Within RPBE + transition-state theory with a kT/h prefactor, an O vacancy near the interface of nitrided SiO2 on Si(001) (1.1 Å into the Si from interface 1, total charge 0, reaction: Si-Si + H2 → Si-H + H-Si) (remark: one path at one site in one model; not checked against measurements) is found to have a log10 of the ZPE-corrected forward rate constant in s⁻¹ at 125 °C of -8.8, a log10 of the ZPE-corrected forward rate constant in s⁻¹ at 400 °C of 0.3, a log10(k_rev/s⁻¹) with zero-point energy correction at 125 °C of -3.7 and a log10(k_rev/s⁻¹) with zero-point energy correction at 400 °C of 3.3.

Within r²SCAN + transition-state theory with a kT/h prefactor, a regular Ga-O bond near the interface of Al2O3 on GaN(0001) (0.1 Å into the amorphous Al2O3 from interface 1, the Ga face, (0001), of GaN against Al2O3, total charge 0, reaction: Ga-O + H2 → Ga-H + H-O) (remark: one path at one site in one model; not checked against measurements) is found to have a log10 of the ZPE-corrected forward rate constant in s⁻¹ at 125 °C of 2.5 and a log10 of the ZPE-corrected forward rate constant in s⁻¹ at 400 °C of 7.0.

A Si dangling bond (backed by three Si, a centre of the Pb family) near the interface of Si(001)/Si4O5N2 system (0.9 Å into the Si from interface 1, total charge 0, reaction: Si-H + HF → Si-F + H2) was studied in r²SCAN+rVV10 + transition-state theory with a kT/h prefactor (remark: one path at one site in one model; the reactants have a lower arrangement; not checked against measurements), where its log10 of the ZPE-corrected forward rate constant in s⁻¹ at 125 °C equals -2.6 and its log10 of the ZPE-corrected forward rate constant in s⁻¹ at 400 °C equals 4.0.

V_O near the a-HfO2/a-InGa3Zn2O8 interface (5.8 Å into the amorphous HfO2 from interface 1, total charge +2, reaction: H in the O vacancy + H on a nearby anion → the vacancy + H2) was studied in r²SCAN + transition-state theory with a kT/h prefactor (remark: one path at one site in one model; not checked against measurements), where its log10 of the ZPE-corrected forward rate constant in s⁻¹ at 125 °C equals 6.8, its log10 of the ZPE-corrected forward rate constant in s⁻¹ at 400 °C equals 9.5, its log10(k_rev/s⁻¹) with zero-point energy correction at 125 °C equals 9.2 and its log10(k_rev/s⁻¹) with zero-point energy correction at 400 °C equals 10.9.

Within r²SCAN + transition-state theory with a kT/h prefactor, V_O near the a-HfO2/a-InGaZnO4 interface (0.1 Å into the amorphous InGaZnO4 from interface 2, total charge +1, reaction: H in the O vacancy → the vacancy + H on a nearby anion) (remark: one path at one site in one model; an end point may not be fully relaxed; not checked against measurements) is found to have a log10 of the ZPE-corrected forward rate constant in s⁻¹ at 125 °C of -2.7 and a log10 of the ZPE-corrected forward rate constant in s⁻¹ at 400 °C of 3.9.

a regular Si-O bond near the interface of HfO2/SiO2 on Si(001) (1.7 Å into the amorphous SiO2 from interface 1, the upper (001) face of Si against SiO2, total charge 0, reaction: among the atoms of Si-O + H2, a step that breaks Hf-H and H-H and forms O-H and Si-H) was studied in RPBE + transition-state theory with a kT/h prefactor (remark: one path at one site in one model; a more direct path may be much lower; not checked against measurements), where its log10 of the ZPE-corrected forward rate constant in s⁻¹ at 125 °C equals -24.0, its log10 of the ZPE-corrected forward rate constant in s⁻¹ at 400 °C equals -8.7, its log10(k_rev/s⁻¹) with zero-point energy correction at 125 °C equals 3.2 and its log10(k_rev/s⁻¹) with zero-point energy correction at 400 °C equals 7.4.

an O vacancy near the interface of amorphous SiO2 on amorphous InGaZnO4 (model 2) (3.4 Å into the amorphous InGaZnO4 from interface 2, total charge 0, reaction: the O vacancy + H2 → 2 H on its cations) was studied in RPBE + transition-state theory with a kT/h prefactor (remark: one path at one site in one model; not checked against measurements), where its log10 of the ZPE-corrected forward rate constant in s⁻¹ at 125 °C equals 3.2, its log10 of the ZPE-corrected forward rate constant in s⁻¹ at 400 °C equals 7.4, its log10(k_rev/s⁻¹) with zero-point energy correction at 125 °C equals 5.0 and its log10(k_rev/s⁻¹) with zero-point energy correction at 400 °C equals 8.5.

Within HSE06 + transition-state theory with a kT/h prefactor, Ge dangling bond with two Ge and one O back bonds near the Ge(001)/HfO2 interface (0.4 Å into the Ge from interface 2, the lower (001) face of Ge against HfO2, total charge +1, reaction: Ge-H + H on an anion → bare Ge + H2) (remark: one path at one site in one model; the bonds that change differ from those named; may include a change elsewhere in the stack; not checked against measurements) is found to have a log10 of the ZPE-corrected forward rate constant in s⁻¹ at 125 °C of -15.6 and a log10 of the ZPE-corrected forward rate constant in s⁻¹ at 400 °C of -3.7.

Within HSE06 + transition-state theory with a kT/h prefactor, the Si_3≡Si• defect near the interface of SiO2 on Si-strained Si0.75Ge0.25(001) (0.8 Å into the Si0.75Ge0.25 from interface 2, total charge -1, reaction: Si-H + H in a bond of the channel → bare Si + H2) (remark: one path at one site in one model; the bonds that change differ from those named; the reactants have a lower arrangement; this method missed its lab check) is found to have a log10 of the ZPE-corrected forward rate constant in s⁻¹ at 125 °C of 3.4 and a log10 of the ZPE-corrected forward rate constant in s⁻¹ at 400 °C of 7.5.

an O vacancy near the SiO2/Si0.5Ge0.5(001) interface, with Si0.5Ge0.5 strained to Si (0.9 Å into the Si0.5Ge0.5 from interface 1, total charge 0, reaction: Si-Si + H2 → Si-H + H-Si) was studied in r²SCAN + transition-state theory with a kT/h prefactor (remark: one path at one site in one model; the reactants have a lower arrangement; not checked against measurements), where its log10 of the ZPE-corrected forward rate constant in s⁻¹ at 125 °C equals -4.6 and its log10 of the ZPE-corrected forward rate constant in s⁻¹ at 400 °C equals 2.8.

Within RPBE + transition-state theory with a kT/h prefactor, a regular Al-O bond near the interface of Al2O3 on As-terminated In0.5Ga0.5As(001) (1.0 Å into the amorphous Al2O3 from interface 1, the upper As-terminated (001) face of In0.5Ga0.5As against Al2O3, total charge 0, reaction: Al-O + HF → Al-F + H-O) (remark: one path at one site in one model; the bonds that change differ from those named; not checked against measurements) is found to have a log10 of the ZPE-corrected forward rate constant in s⁻¹ at 125 °C of -1.3, a log10 of the ZPE-corrected forward rate constant in s⁻¹ at 400 °C of 4.7, a log10(k_rev/s⁻¹) with zero-point energy correction at 125 °C of 3.8 and a log10(k_rev/s⁻¹) with zero-point energy correction at 400 °C of 7.7.

Within HISS + transition-state theory with a kT/h prefactor, a carbon dangling bond (C on a top-layer Si site, with three C neighbors) near the interface between SiO2 and the polar faces of 4H-SiC (model 4) (0.9 Å into the 4H-SiC from interface 1, the Si face, (0001), of 4H-SiC against SiO2, total charge 0, reaction: C-H + H′2 → C-H′ + HH′) (remark: one path at one site in one model; the same calculation in HSE06 missed its lab check) is found to have a log10 of the ZPE-corrected forward rate constant in s⁻¹ at 125 °C of -43.7, a log10 of the ZPE-corrected forward rate constant in s⁻¹ at 400 °C of -20.3, a log10(k_rev/s⁻¹) with zero-point energy correction at 125 °C of -43.8 and a log10(k_rev/s⁻¹) with zero-point energy correction at 400 °C of -20.4.

Within RPBE + transition-state theory with a kT/h prefactor, a Ge dangling bond backed by two Si and one Ge near the interface of SiO2 on relaxed Si0.25Ge0.75(001) (1.4 Å into the Si0.25Ge0.75 from interface 1, total charge 0, reaction: Ge• + HF → Ge-F + H) (remark: one path at one site in one model; the released atom ends up bonded, not free; not checked against measurements) is found to have a log10 of the ZPE-corrected forward rate constant in s⁻¹ at 125 °C of -3.3 and a log10 of the ZPE-corrected forward rate constant in s⁻¹ at 400 °C of 3.5.

an O vacancy near the interface of amorphous HfO2 on amorphous In3GaZn2O8 (0.1 Å into the amorphous HfO2 from interface 1, total charge +2, reaction: H in the O vacancy + H on a nearby anion → the vacancy + H2) was studied in r²SCAN + transition-state theory with a kT/h prefactor (remark: one path at one site in one model; not checked against measurements), where its log10 of the ZPE-corrected forward rate constant in s⁻¹ at 125 °C equals 8.4 and its log10 of the ZPE-corrected forward rate constant in s⁻¹ at 400 °C equals 10.5.

Within r²SCAN+rVV10 + transition-state theory with a kT/h prefactor, an unsaturated Si bond (backing atoms Ge, Ge, O) in the vicinity of the boundary between HfO2/SiO2 and Si0.75Ge0.25(001) constrained to the Si in-plane lattice parameter (0.4 Å into the Si0.75Ge0.25 from interface 4, the lower (001) face of Si0.75Ge0.25 against SiO2, total charge 0, reaction: Si-H + NH3 → Si-NH2 + H2) (remark: one path at one site in one model; not checked against measurements) is found to have a log10 of the ZPE-corrected forward rate constant in s⁻¹ at 125 °C of -19.8 and a log10 of the ZPE-corrected forward rate constant in s⁻¹ at 400 °C of -6.2.

V_O near the a-Al2O3/a-In3GaZn2O8 interface (5.1 Å into the amorphous Al2O3 from interface 2, total charge +2, reaction: H in the O vacancy + H on a nearby anion → the vacancy + H2) was studied in HISS + transition-state theory with a kT/h prefactor (remark: one path at one site in one model; the H2 is bound to the site; an end point may not be fully relaxed; not checked against measurements), where its log10 of the ZPE-corrected forward rate constant in s⁻¹ at 125 °C equals 0.5 and its log10 of the ZPE-corrected forward rate constant in s⁻¹ at 400 °C equals 5.8.

a Si3≡Si• dangling bond near the Si2N2O/Si(001) interface (1.0 Å into the Si from interface 2, total charge 0, reaction: Si-H + H2O → Si-OH + H2) was studied in HSE06 + transition-state theory with a kT/h prefactor (remark: one path at one site in one model; not checked against measurements), where its log10 of the ZPE-corrected forward rate constant in s⁻¹ at 125 °C equals -0.9, its log10 of the ZPE-corrected forward rate constant in s⁻¹ at 400 °C equals 5.0, its log10(k_rev/s⁻¹) with zero-point energy correction at 125 °C equals -1.7 and its log10(k_rev/s⁻¹) with zero-point energy correction at 400 °C equals 4.5.

a threefold-coordinated Ge with two O and one Ge neighbours and an unpaired dangling bond, near the GeO2/Ge(001) interface (model 2) (1.1 Å into the amorphous GeO2 from interface 1, total charge 0, reaction: Ge• + H2 → Ge-H + H) was studied in HISS + transition-state theory with a kT/h prefactor (remark: one path at one site in one model; not checked against measurements), where its log10 of the ZPE-corrected forward rate constant in s⁻¹ at 125 °C equals -0.1 and its log10 of the ZPE-corrected forward rate constant in s⁻¹ at 400 °C equals 5.5.

an oxygen vacancy (V_O) in the vicinity of the β-Ga2O3(-201)/amorphous Al2O3 interface (0.7 Å into the amorphous Al2O3 from interface 2, total charge +1, reaction: H in the O vacancy → the vacancy + H on a nearby anion) was studied in HISS + transition-state theory with a kT/h prefactor (remark: one path at one site in one model; not checked against measurements), where its log10 of the ZPE-corrected forward rate constant in s⁻¹ at 125 °C equals -18.7 and its log10 of the ZPE-corrected forward rate constant in s⁻¹ at 400 °C equals -5.6.

a regular In-O bond near the interface of amorphous Al2O3 on amorphous InGaZnO4 (2.0 Å into the amorphous InGaZnO4 from interface 1, total charge 0, reaction: In-O + H2O → In-OH + H-O) was studied in HSE06 + transition-state theory with a kT/h prefactor (remark: one path at one site in one model; the bonds that change differ from those named; not checked against measurements), where its log10 of the ZPE-corrected forward rate constant in s⁻¹ at 125 °C equals 9.3, its log10 of the ZPE-corrected forward rate constant in s⁻¹ at 400 °C equals 11.0, its log10(k_rev/s⁻¹) with zero-point energy correction at 125 °C equals 7.1 and its log10(k_rev/s⁻¹) with zero-point energy correction at 400 °C equals 9.7.

regular O atom near the a-Al2O3/a-InGaZn4O7 interface (6.4 Å into the amorphous InGaZn4O7 from interface 1, total charge +1, reaction: O-H → H on another O, sought towards the channel's middle) was studied in HISS + transition-state theory with a kT/h prefactor (remark: one path at one site in one model; not checked against measurements), where its log10 of the ZPE-corrected forward rate constant in s⁻¹ at 125 °C equals 6.9 and its log10 of the ZPE-corrected forward rate constant in s⁻¹ at 400 °C equals 9.6.

Within r²SCAN + transition-state theory with a kT/h prefactor, nitrogen vacancy (V_N) in the vicinity of the Al2O3/Al0.25Ga0.75N(0001) interface (1.5 Å into the Al0.25Ga0.75N from interface 1, the Ga face, (0001), of Al0.25Ga0.75N against Al2O3, total charge +2, reaction: H in the N vacancy → the vacancy + H on a nearby anion) (remark: one path at one site in one model; not checked against measurements) is found to have a log10 of the ZPE-corrected forward rate constant in s⁻¹ at 125 °C of -10.1 and a log10 of the ZPE-corrected forward rate constant in s⁻¹ at 400 °C of -0.5.

non-defect Zn-O bond near the interface of a-InGa3Zn2O8 covered by a-Al2O3 (1.6 Å into the amorphous InGa3Zn2O8 from interface 1, total charge 0, reaction: Zn-O + H2 → Zn-H + H-O) was studied in r²SCAN + transition-state theory with a kT/h prefactor (remark: one path at one site in one model; not checked against measurements), where its log10 of the ZPE-corrected forward rate constant in s⁻¹ at 125 °C equals 7.7 and its log10 of the ZPE-corrected forward rate constant in s⁻¹ at 400 °C equals 10.1.